Calculated properties

vdW-DF-cx run on BiClF2 in R3m finished: volume = 18 A^3/atom
r²SCAN+rVV10 run on double perovskite Cs2BiInBr6 in Fm-3m finished: mass per unit volume = 4.47 g/cm3, energy above the convex hull of competing phases = 72 meV/atom, crystal binding energy relative to isolated atoms = 2.90 eV atom⁻¹
DFT (r2SCAN) run on Li2InAl in F-43m finished: magnetization M = 0.0 μB per atom
DFT (r2SCAN) run on HoCuAsF in P4/nmm finished: mass per unit volume = 8.78 g/cm3, energy above the convex hull of competing phases = 49 meV/atom, density of states at the Fermi level = 0.01 per eV per atom